Computed values

AuHg3O2 in Pmma, on the lattice of TlHg3O2; PBE+D3(BJ); average nearest-neighbour interatomic distance: 2.196 angstrom; mean distance between the gold site and the 2 closest atoms: 1.997 angstrom
wurtzite CdSe, +3% uniaxial strain along [0001], other dimensions held; PBE; minimum optical phonon frequency ω<sub>min</sub> at the Γ point (imaginary modes negative): 33.94 1/cm
Mn5FeSn2 in Amm2; r2SCAN; formation energy from the elements: -0.03 eV atom⁻¹
Li2VNbO6 in R-3; CHGNet 0.3.0 (machine-learned potential); bulk modulus B: 138 GPa
monoclinic AlB<sub>3</sub>N<sub>3</sub>P in Cm, +3% biaxial strain in the (001) plane, other dimensions held; PBEsol (remark: doubtful); hole effective mass m<sub>h</sub>* harmonically averaged over directions: 0.415 m_e
CeCuBi in F-43m, on the lattice of CePdBi; PBEsol; magnetization M: 0.19 Bohr magnetons per atom
trigonal SnHfS<sub>2</sub>Se<sub>2</sub> in P3m1, -1.5% uniaxial strain along [11-20]; r2SCAN+D3(BJ); minimum optical phonon frequency ω<sub>min</sub> at the Γ point (imaginary modes negative): 18.89 1/cm
rhombohedral Al<sub>2</sub>Sc<sub>2</sub>Y<sub>3</sub>N<sub>7</sub> in R3m, -1% biaxial strain in the (0001) plane; PBE; E(ε) − E(0): 3.263 meV/atom; ⟨σ<sub>∥</sub>⟩ (tension positive): -4.302 GPa
monoclinic ZrCl<sub>4</sub> in C2/c; optB88-vdW; formation energy from the elements: -2.10 eV atom⁻¹; vs lab value: ZrCl4 (P2/c): formation enthalpy -980.5 kJ/mol, or -2.032 eV/atom (single crystal, 298 K)
scheelite SrWO4 in I41/a, at 6 GPa; HSE06; calculated E<sub>gap</sub>: 5.84 eV
ZnHgCl<sub>4</sub>, sheet, +1.5% uniaxial strain in its plane, at right angles to a shortest lattice vector; HSE06@PBE; calculated E<sub>gap</sub>: 3.86 eV
orthorhombic NiPtCoW in Pmmm; PET-OMat-S (machine-learned potential); V/N: 13.1 Å^3/atom
TiCr2Sn6 in C222; PBE (remark: doubtful); ρ<sub>calc</sub>: 7.529 g/cm3; average nearest-neighbour interatomic distance: 2.951 angstrom; unit-cell edge length a: 5.426 angstrom; lattice parameter b: 9.265 angstrom; unit cell dimension c: 7.582 angstrom; mean first-shell distance at the Sn site: 3.190 angstrom
trigonal ZnHgS<sub>2</sub> in P3m1; Stillinger-Weber (force field) (remark: without LO-TO splitting); highest phonon wavenumber at q = 0 (without LO–TO splitting): 451 1/cm
hexagonal RuZrSi in P-62m; AM05 (remark: doubtful: it includes the strain energy of another functional's geometry); formation energy from the elements: -1.01 eV atom⁻¹
orthorhombic PtFeB in Fmmm; PBE; magnetization M: 0.85 Bohr magnetons per atom
hexagonal SnCu<sub>3</sub> in P6<sub>3</sub>/mmc; PBEsol; minimum optical phonon frequency ω<sub>min</sub> at the Γ point (imaginary modes negative): 85.04 1/cm
orthorhombic Ti<sub>3</sub>ZrSi<sub>8</sub> in Amm2, -1.5% uniaxial strain along [100]; PET-MAD-S 1.6 (machine-learned potential); E(ε) − E(0): 2.348 meV/atom; tension-positive uniaxial stress: -3.390 GPa
trigonal NbZr<sub>2</sub>N<sub>3</sub> in P-3m1; optB88-vdW (remark: doubtful: it includes the strain energy of another functional's geometry); formation energy from the elements: -1.75 eV atom⁻¹
rhombohedral Cu<sub>2</sub>Ni<sub>2</sub>Co in R3m, +1.5% biaxial strain in the (0001) plane, other dimensions held; MACE-MPA-0 (machine-learned potential); E(ε) − E(0): 6.243 meV/atom; ⟨σ<sub>∥</sub>⟩ (tension positive): 5.654 GPa
GeHf3O8 in Amm2; HSE06@PBE; calculated E<sub>gap</sub>: 4.06 eV
orthorhombic Zn<sub>3</sub>SSe<sub>2</sub> in Cmc2<sub>1</sub>, -1.5% biaxial strain in the (100) plane; PBE; electron band mass: 0.12 m_e
Mg2ZnO3 in P-3m1, +1.5% biaxial strain in the (0001) plane, other dimensions held; rigid-ion Morse (force field); E(ε) − E(0): 5.335 meV/atom; ⟨σ<sub>∥</sub>⟩ (tension positive): 5.868 GPa
orthorhombic CoIrCuTa in Pmmm; PET-OMat-S (machine-learned potential); formation energy from the elements: -0.28 eV atom⁻¹